First-principles data

gaseous RuF2(NH2)⁻, triplet, anion of: amidodifluororuthenium
functional: ωB97X-D3(BJ)
zero-point energy: 0.763 eV
lowest harmonic wavenumber: 124 cm-1
highest harmonic wavenumber: 3548 cm-1